Calculated properties

We ran HSE06 on a W(i) center in wurtzite GaN (charge +2, spin 1, about Cs symmetry, nucleus: Ga with 4 N at 1.91 to 2.00 Å, 2.86 Å from the atom with the most spin) (remark: the isotropic part lacks core polarization) and found that its smallest-magnitude principal value of the ⁶⁹Ga hyperfine tensor is 42.6 MHz, its middle principal value of A(⁶⁹Ga) by magnitude is 43.3 MHz and its principal value of A(⁶⁹Ga) with the greatest magnitude is 49.6 MHz.
When the N(As)-Si(Ga) associate in ZB AsGa (charge 0, spin 1/2, about Cs symmetry, nucleus: Ga with 1 N at 2.14 Å and 3 As at 2.49 to 2.52 Å, 3.3 Å from the atom with the most spin) is calculated with HSE06 (remark: this charge is never the stable one; probably depends on the cell's size; rough, as it's sensitive to the k-mesh; the isotropic part lacks core polarization), the smallest-magnitude principal value of the ⁶⁹Ga hyperfine tensor is 152 MHz, the middle principal value of A(⁶⁹Ga) by magnitude is 153 MHz and the principal value of A(⁶⁹Ga) with the greatest magnitude is 168 MHz.
We ran HSE06 on vanadium (V, which isn't a vacancy) on Ga's site in β-Ga2O3 (space group C2/m) (charge 0, spin 1, on the Ga site with 6 O at a mean 2.00 Å, about Cs symmetry, nucleus: Ga with 4 O at 1.83 to 1.86 Å, 3.34 Å from the atom with the most spin, mean of 2 alike) (remark: the isotropic part lacks core polarization) and found that its smallest-magnitude principal value of the ⁶⁹Ga hyperfine tensor is 19.4 MHz, its middle principal value of A(⁶⁹Ga) by magnitude is 19.6 MHz and its principal value of A(⁶⁹Ga) with the greatest magnitude is 23.0 MHz.